## CoNiSi<sub>4</sub> (101) (space group P4/mmm), 6.2 Å thick film
DFT (PBE) results
remark: doubtful
density of states within about 0.2 eV of the Fermi energy: 0.224 states/eV per atom

## ZrTi<sub>4</sub>N<sub>5</sub> (001) (space group Immm), 7.6 Å thick film
DFT (r2SCAN) results
density of states within about 0.2 eV of the Fermi energy: 0.502 states/eV per atom

## TiH<sub>2</sub>, slab cut parallel to the (111) plane, ~10 Å thick, outermost H replaced by Br
DFT-LDA results
density of states within about 0.2 eV of the Fermi energy: 0.493 states/eV per atom

## polar LiOsO<sub>3</sub> (11-20), 7.6 Å thick film
DFT (PBE) results
density of states within about 0.2 eV of the Fermi energy: 0.427 states/eV per atom

## TiSi2-type TiGe<sub>2</sub> (100), 6.3 Å thick film
optB88-vdW results
density of states within about 0.2 eV of the Fermi energy: 0.857 states/eV per atom

## MnP-type NiSi (100), 5.1 Å thick film
DFT-LDA results
density of states within about 0.2 eV of the Fermi energy: 0.750 states/eV per atom

## AgAl (11-20) (space group R-3m), 7.4 Å thick film
r2SCAN+SOC results
density of states within about 0.2 eV of the Fermi energy: 0.299 states/eV per atom

## LuPd<sub>3</sub> (space group Pm-3m)
DFT (PBE) results
density of states within about 0.2 eV of the Fermi energy: 0.557 states/eV per atom
average band velocity magnitude at E<sub>F</sub>: 4.184 10⁵ m/s

## Ti<sub>2</sub>AuCu (110) (space group P4mm), 6.8 Å thick film
DFT (PBEsol) results
density of states within about 0.2 eV of the Fermi energy: 1.051 states/eV per atom

## 3R-NbS<sub>2</sub>, freestanding sheet, 2-layer slab
DFT (r2SCAN) results
density of states within about 0.2 eV of the Fermi energy: 0.830 states/eV per atom

## Ir<sub>4</sub>Pd (100) (space group C2/m), 4.0 Å thick film
DFT (PBE) results
density of states within about 0.2 eV of the Fermi energy: 1.861 states/eV per atom

## CoAgCu<sub>2</sub>Al<sub>6</sub> (11-20) (space group P3m1), 8.3 Å thick film
DFT (PBEsol) results
remark: doubtful
density of states within about 0.2 eV of the Fermi energy: 0.302 states/eV per atom

## IrPd (space group P4/mmm)
DFT (PBE) results
density of states within about 0.2 eV of the Fermi energy: 1.293 states/eV per atom
G<sub>Hill</sub>: 115.4 GPa
VRH Young's modulus: 300.9 GPa
single-crystal elastic constant C11: 425.3 GPa
single-crystal elastic constant C12: 155.6 GPa
single-crystal elastic constant C13: 201.2 GPa

## AgInTe<sub>2</sub> (11-20) (space group R-3m), 8.4 Å thick film
optB88-vdW results
density of states within about 0.2 eV of the Fermi energy: 0.332 states/eV per atom

## WSiC<sub>2</sub> (11-20) (space group P6<sub>3</sub>mc), 4.6 Å thick film
DFT (PBEsol) results
density of states within about 0.2 eV of the Fermi energy: 0.244 states/eV per atom

## CaMgSi, slab cut parallel to the (11-20) plane, film thickness ~9 Å, plane indexed on the ordered lattice
DFT (PBEsol) results
density of states within about 0.2 eV of the Fermi energy: 0.609 states/eV per atom

## GeSiCSn (space group R3m)
rSCAN results
density of states within about 0.2 eV of the Fermi energy: 0.029 states/eV per atom

## NaBi, slab cut parallel to the (110) plane, t<sub>film</sub> ≈ 12 Å, surface ∥ parent {100}_cubic
PW91 results
remark: doubtful
density of states within about 0.2 eV of the Fermi energy: 0.532 states/eV per atom

## CoPd (11-20) (space group P-6m2), 6.6 Å thick film
DFT (PBEsol) results
density of states within about 0.2 eV of the Fermi energy: 1.323 states/eV per atom
spin polarisation in the vicinity of the Fermi level: -73.17 %
largest local spin magnetic moment μ<sub>spin</sub>: 1.989 Bohr magnetons

## Ti<sub>2</sub>Nb<sub>3</sub>CN<sub>4</sub> (010) (space group Immm), 4.3 Å thick film
DFT (PBE) results
density of states within about 0.2 eV of the Fermi energy: 0.553 states/eV per atom

## CoPtAuCu (110) (space group Pmm2), 4.4 Å thick film
DFT (PBEsol) results
density of states within about 0.2 eV of the Fermi energy: 1.080 states/eV per atom
spin polarisation in the vicinity of the Fermi level: -71.19 %
largest local spin magnetic moment μ<sub>spin</sub>: 2.041 Bohr magnetons

## ZrCuSi<sub>2</sub> (100) (space group P4/nmm), 5.5 Å thick film
DFT (r2SCAN) results
density of states within about 0.2 eV of the Fermi energy: 0.520 states/eV per atom

## CuTe (110) (space group Fm-3m), 5.7 Å thick film
PBE+D3(BJ) results
density of states within about 0.2 eV of the Fermi energy: 0.761 states/eV per atom

## bcc Mo (110), 4.4 Å thick film
WC results
density of states within about 0.2 eV of the Fermi energy: 1.020 states/eV per atom

## BaNi<sub>2</sub>PAs (100) (space group I4mm), 5.9 Å thick film
DFT-LDA results
density of states within about 0.2 eV of the Fermi energy: 0.644 states/eV per atom

## TiS<sub>2</sub> (space group P-3m1), freestanding sheet, 2-layer slab
RPBE results
remark: doubtful
density of states within about 0.2 eV of the Fermi energy: 0.135 states/eV per atom

## AgCuAl (space group Imm2), (010) surface, 7.9 Å film
DFT (r2SCAN) results
density of states within about 0.2 eV of the Fermi energy: 0.305 states/eV per atom

## B2 MgAu (space group Pm-3m), (110) surface, 6.9 Å film
DFT (PBE) results
density of states within about 0.2 eV of the Fermi energy: 0.414 states/eV per atom

## hcp Gd
DFT (PBE) results
remark: doubtful
density of states within about 0.2 eV of the Fermi energy: 1.657 states/eV per atom
spin polarisation in the vicinity of the Fermi level: -29.58 %

## marcasite-type NiSb<sub>2</sub> (010), 15.7 Å thick film
DFT (PBEsol) results
density of states within about 0.2 eV of the Fermi energy: 0.491 states/eV per atom

## PtCu<sub>4</sub> (space group R-3m)
DFT (r2SCAN) results
density of states within about 0.2 eV of the Fermi energy: 0.316 states/eV per atom

## rock-salt SnAs (110), 12.1 Å thick film
DFT (PBEsol) results
remark: doubtful
density of states within about 0.2 eV of the Fermi energy: 0.428 states/eV per atom